an isolated pair of neutral S and Mo atoms, lowest electronic state found, relative to the separate atoms by scalar-relativistic r²SCAN (remark: not checked against measurements) -> E$_{int}$ at R = 1.1 Å 69.24 eV, E$_{int}$ at R = 1.2 Å 43.79 eV, E$_{int}$ at R = 1.3 Å 27.03 eV, E$_{int}$ at R = 1.4 Å 15.65 eV, E$_{int}$ at R = 1.5 Å 8.216 eV, E$_{int}$ at R = 1.6 Å 3.422 eV
two-atom system of uncharged Ru and Xe in free space, lowest state found, referenced to the free atoms by scalar-relativistic MP2 (remark: not checked against measurements) -> E$_{int}$ at R = 0.35 Å 8933.8 eV, E$_{int}$ at R = 0.4 Å 6172.8 eV, E$_{int}$ at R = 0.45 Å 4464.1 eV, E$_{int}$ at R = 0.5 Å 3321.3 eV, E$_{int}$ at R = 0.6 Å 1895.5 eV, E$_{int}$ at R = 0.8 Å 662.9 eV
an isolated pair of neutral Br and Cd atoms, lowest electronic state found, relative to the separate atoms by scalar-relativistic PBE0 (remark: not checked against measurements) -> E$_{int}$ at R = 0.7 Å 825.7 eV, E$_{int}$ at R = 0.8 Å 507.5 eV, E$_{int}$ at R = 0.9 Å 310.2 eV, E$_{int}$ at R = 1 Å 191.3 eV, E$_{int}$ at R = 1.1 Å 120.5 eV, E$_{int}$ at R = 1.2 Å 77.42 eV
two-atom system of uncharged Fe and Bi in free space, lowest state found, referenced to the free atoms by scalar-relativistic PBE0 (remark: not checked against measurements) -> E$_{int}$ at R = 0.8 Å 487.4 eV, E$_{int}$ at R = 0.9 Å 304.9 eV
two-atom system of uncharged Al and Ag in free space, lowest state found, referenced to the free atoms by scalar-relativistic ωB97M-V (remark: not checked against measurements) -> E$_{int}$ at R = 0.2 Å 10961.5 eV, E$_{int}$ at R = 0.25 Å 6727.9 eV, E$_{int}$ at R = 0.3 Å 4435.5 eV, E$_{int}$ at R = 0.35 Å 3094.8 eV, E$_{int}$ at R = 0.4 Å 2203.3 eV, E$_{int}$ at R = 0.45 Å 1581.1 eV
an isolated pair of neutral Ar and Ca atoms, lowest electronic state found, relative to the separate atoms by scalar-relativistic CCSD(T) (remark: not checked against measurements) -> E$_{int}$ at R = 1.8 Å 6.674 eV, E$_{int}$ at R = 2 Å 3.349 eV, E$_{int}$ at R = 2.2 Å 1.739 eV, E$_{int}$ at R = 2.4 Å 0.971 eV, E$_{int}$ at R = 2.6 Å 0.595 eV, E$_{int}$ at R = 2.8 Å 0.395 eV
two-atom system of uncharged H and Ir in free space, lowest state found, referenced to the free atoms by scalar-relativistic ωB97M-V (remark: not checked against measurements) -> E$_{int}$ at R = 0.07 Å 8346.4 eV, E$_{int}$ at R = 0.1 Å 4750.0 eV, E$_{int}$ at R = 0.125 Å 3247.7 eV, E$_{int}$ at R = 0.15 Å 2320.9 eV, E$_{int}$ at R = 0.2 Å 1287.3 eV, E$_{int}$ at R = 0.25 Å 783.0 eV
two-atom system of uncharged Ne and Ir in free space, lowest state found, referenced to the free atoms by scalar-relativistic LDA (remark: not checked against measurements) -> E$_{int}$ at R = 0.6 Å 614.7 eV, E$_{int}$ at R = 0.7 Å 350.7 eV, E$_{int}$ at R = 0.8 Å 210.3 eV
two-atom system of uncharged Ca and Cu in free space, lowest state found, referenced to the free atoms by scalar-relativistic Hartree-Fock (remark: not checked against measurements) -> E$_{int}$ at R = 0.2 Å 10794.5 eV, E$_{int}$ at R = 0.25 Å 6608.4 eV, E$_{int}$ at R = 0.3 Å 4240.9 eV, E$_{int}$ at R = 0.35 Å 2862.6 eV, E$_{int}$ at R = 0.4 Å 2026.8 eV, E$_{int}$ at R = 0.45 Å 1483.9 eV
two-atom system of uncharged Mg and Al in free space, lowest state found, referenced to the free atoms by scalar-relativistic ωB97M-V (remark: not checked against measurements) -> E$_{int}$ at R = 1.4 Å 12.98 eV, E$_{int}$ at R = 1.5 Å 9.947 eV, E$_{int}$ at R = 1.6 Å 7.600 eV, E$_{int}$ at R = 1.8 Å 4.391 eV, E$_{int}$ at R = 2 Å 2.217 eV, E$_{int}$ at R = 2.2 Å 0.927 eV
an isolated pair of neutral Ca and In atoms, lowest electronic state found, relative to the separate atoms by scalar-relativistic Hartree-Fock (remark: not checked against measurements) -> E$_{int}$ at R = 2 Å 5.603 eV, E$_{int}$ at R = 2.2 Å 2.990 eV, E$_{int}$ at R = 2.4 Å 1.532 eV, E$_{int}$ at R = 2.6 Å 0.763 eV, E$_{int}$ at R = 2.8 Å 0.192 eV
two-atom system of uncharged Si and Ga in free space, lowest state found, referenced to the free atoms by scalar-relativistic LDA (remark: not checked against measurements) -> E$_{int}$ at R = 1.8 Å -0.622 eV, E$_{int}$ at R = 2 Å -2.201 eV, E$_{int}$ at R = 2.2 Å -2.929 eV
an isolated pair of neutral V and Rb atoms, lowest electronic state found, relative to the separate atoms by scalar-relativistic PBE0 (remark: not checked against measurements) -> E$_{int}$ at R = 1.2 Å 55.05 eV, E$_{int}$ at R = 1.3 Å 36.84 eV, E$_{int}$ at R = 1.4 Å 24.79 eV, E$_{int}$ at R = 1.5 Å 16.69 eV, E$_{int}$ at R = 1.6 Å 11.21 eV, E$_{int}$ at R = 1.8 Å 5.086 eV
an isolated pair of neutral Na and K atoms, lowest electronic state found, relative to the separate atoms by scalar-relativistic LDA (remark: not checked against measurements) -> E$_{int}$ at R = 0.125 Å 10532.7 eV, E$_{int}$ at R = 0.15 Å 7714.7 eV, E$_{int}$ at R = 0.2 Å 4477.4 eV, E$_{int}$ at R = 0.25 Å 2807.5 eV, E$_{int}$ at R = 0.3 Å 1883.4 eV, E$_{int}$ at R = 0.35 Å 1341.4 eV
two-atom system of uncharged Sr and Nb in free space, lowest state found, referenced to the free atoms by scalar-relativistic LDA (remark: not checked against measurements) -> E$_{int}$ at R = 0.3 Å 9621.4 eV, E$_{int}$ at R = 0.35 Å 6433.0 eV, E$_{int}$ at R = 0.4 Å 4532.0 eV, E$_{int}$ at R = 0.45 Å 3278.4 eV, E$_{int}$ at R = 0.5 Å 2339.2 eV, E$_{int}$ at R = 0.6 Å 1278.2 eV
two-atom system of uncharged N and O in free space, lowest state found, referenced to the free atoms by scalar-relativistic MP2 (remark: not checked against measurements) -> E$_{int}$ at R = 0.6 Å 68.30 eV, E$_{int}$ at R = 0.7 Å 29.07 eV, E$_{int}$ at R = 0.8 Å 9.629 eV, E$_{int}$ at R = 0.9 Å -0.473 eV, E$_{int}$ at R = 1 Å -5.008 eV
an isolated pair of neutral H and He atoms, lowest electronic state found, relative to the separate atoms by scalar-relativistic PBE0 (remark: not checked against measurements) -> E$_{int}$ at R = 0.05 Å 468.8 eV, E$_{int}$ at R = 0.07 Å 306.9 eV, E$_{int}$ at R = 0.1 Å 188.1 eV, E$_{int}$ at R = 0.125 Å 134.6 eV, E$_{int}$ at R = 0.15 Å 100.3 eV, E$_{int}$ at R = 0.2 Å 60.43 eV
two-atom system of uncharged Zn and Cd in free space, lowest state found, referenced to the free atoms by scalar-relativistic PBE0 (remark: not checked against measurements) -> E$_{int}$ at R = 0.35 Å 6004.0 eV, E$_{int}$ at R = 0.4 Å 4188.1 eV, E$_{int}$ at R = 0.45 Å 3023.4 eV, E$_{int}$ at R = 0.5 Å 2161.1 eV, E$_{int}$ at R = 0.6 Å 1144.6 eV, E$_{int}$ at R = 0.7 Å 660.3 eV
two-atom system of uncharged P and W in free space, lowest state found, referenced to the free atoms by scalar-relativistic MP2 (remark: not checked against measurements; lacks spin-orbit coupling, which matters here; less sure, as one determinant describes the pair poorly) -> E$_{int}$ at R = 1.1 Å 75.99 eV
an isolated pair of neutral Be and Cu atoms, lowest electronic state found, relative to the separate atoms by scalar-relativistic LDA (remark: not checked against measurements) -> E$_{int}$ at R = 0.35 Å 653.6 eV, E$_{int}$ at R = 0.4 Å 466.6 eV, E$_{int}$ at R = 0.45 Å 342.7 eV, E$_{int}$ at R = 0.5 Å 255.0 eV, E$_{int}$ at R = 0.6 Å 142.4 eV, E$_{int}$ at R = 0.7 Å 80.30 eV
two-atom system of uncharged Mn and Os in free space, lowest state found, referenced to the free atoms by scalar-relativistic Hartree-Fock (remark: not checked against measurements) -> E$_{int}$ at R = 0.7 Å 704.7 eV, E$_{int}$ at R = 0.8 Å 396.2 eV, E$_{int}$ at R = 0.9 Å 231.0 eV
two-atom system of uncharged Mn and Au in free space, lowest state found, referenced to the free atoms by scalar-relativistic ωB97M-V (remark: not checked against measurements) -> E$_{int}$ at R = 2.2 Å -1.064 eV
two-atom system of uncharged Sr and Lu in free space, lowest state found, referenced to the free atoms by scalar-relativistic Hartree-Fock (remark: not checked against measurements) -> E$_{int}$ at R = 1.4 Å 49.23 eV, E$_{int}$ at R = 1.5 Å 35.21 eV, E$_{int}$ at R = 1.6 Å 25.49 eV, E$_{int}$ at R = 1.8 Å 13.68 eV, E$_{int}$ at R = 2 Å 7.626 eV, E$_{int}$ at R = 2.2 Å 4.314 eV
two-atom system of uncharged Ga and Ir in free space, lowest state found, referenced to the free atoms by scalar-relativistic LDA (remark: not checked against measurements; lacks spin-orbit coupling, which matters here) -> E$_{int}$ at R = 1.6 Å 6.067 eV, E$_{int}$ at R = 1.8 Å -1.100 eV, E$_{int}$ at R = 2 Å -3.767 eV, E$_{int}$ at R = 2.2 Å -4.405 eV
two-atom system of uncharged Be and P in free space, lowest state found, referenced to the free atoms by scalar-relativistic LDA (remark: not checked against measurements) -> E$_{int}$ at R = 0.3 Å 694.2 eV, E$_{int}$ at R = 0.35 Å 494.4 eV, E$_{int}$ at R = 0.4 Å 356.8 eV, E$_{int}$ at R = 0.45 Å 261.0 eV, E$_{int}$ at R = 0.5 Å 193.7 eV, E$_{int}$ at R = 0.6 Å 111.9 eV
two-atom system of uncharged Na and P in free space, lowest state found, referenced to the free atoms by scalar-relativistic Hartree-Fock (remark: not checked against measurements) -> E$_{int}$ at R = 0.8 Å 98.91 eV, E$_{int}$ at R = 0.9 Å 62.93 eV, E$_{int}$ at R = 1 Å 42.01 eV, E$_{int}$ at R = 1.1 Å 29.29 eV, E$_{int}$ at R = 1.2 Å 21.20 eV, E$_{int}$ at R = 1.3 Å 15.80 eV
an isolated pair of neutral La atoms, lowest electronic state found, relative to the separate atoms by scalar-relativistic PBE0 (remark: not checked against measurements) -> E$_{int}$ at R = 0.35 Å 11115.0 eV, E$_{int}$ at R = 0.4 Å 7648.4 eV, E$_{int}$ at R = 0.45 Å 5422.4 eV, E$_{int}$ at R = 0.5 Å 3824.8 eV, E$_{int}$ at R = 0.6 Å 2084.0 eV, E$_{int}$ at R = 0.7 Å 1253.5 eV
two-atom system of uncharged H and Sn in free space, lowest state found, referenced to the free atoms by scalar-relativistic LDA (remark: not checked against measurements) -> E$_{int}$ at R = 0.25 Å 660.1 eV, E$_{int}$ at R = 0.3 Å 447.2 eV, E$_{int}$ at R = 0.35 Å 309.7 eV, E$_{int}$ at R = 0.4 Å 218.8 eV, E$_{int}$ at R = 0.45 Å 157.8 eV, E$_{int}$ at R = 0.5 Å 116.3 eV
two-atom system of uncharged Ca and Nb in free space, lowest state found, referenced to the free atoms by scalar-relativistic CCSD(T) (remark: not checked against measurements) -> E$_{int}$ at R = 1.5 Å 15.71 eV, E$_{int}$ at R = 1.6 Å 10.22 eV, E$_{int}$ at R = 1.8 Å 4.162 eV
two-atom system of uncharged C and Mo in free space, lowest state found, referenced to the free atoms by scalar-relativistic CCSD(T) (remark: not checked against measurements) -> E$_{int}$ at R = 0.9 Å 59.52 eV, E$_{int}$ at R = 1 Å 31.64 eV, E$_{int}$ at R = 1.1 Å 15.68 eV, E$_{int}$ at R = 1.2 Å 6.329 eV, E$_{int}$ at R = 1.3 Å 0.857 eV, E$_{int}$ at R = 1.4 Å -2.266 eV
two-atom system of uncharged Na and Ta in free space, lowest state found, referenced to the free atoms by scalar-relativistic CCSD(T) (remark: not checked against measurements; lacks spin-orbit coupling, which matters here) -> E$_{int}$ at R = 2 Å 2.210 eV, E$_{int}$ at R = 2.4 Å 0.062 eV, E$_{int}$ at R = 2.6 Å -0.339 eV
two-atom system of uncharged Mn and Zr in free space, lowest state found, referenced to the free atoms by scalar-relativistic r²SCAN (remark: not checked against measurements; r2SCAN's free Zr atom has a configuration that isn't the lowest in CCSD(T)) -> E$_{int}$ at R = 1.5 Å 3.451 eV, E$_{int}$ at R = 1.6 Å 0.999 eV, E$_{int}$ at R = 1.8 Å -1.117 eV, E$_{int}$ at R = 2 Å -1.651 eV